Simulation summary

* FeGaMnO4 (space group #74), transition: Curie: r2SCAN linear response paramagnetic Curie temperature θp from linear-response theory -1109 K, linear-response magnon bandwidth W 123 meV
* Ba2CuPdO4 (space group Pmmm): r2SCAN linear response paramagnetic Curie temperature θp from linear-response theory -197 K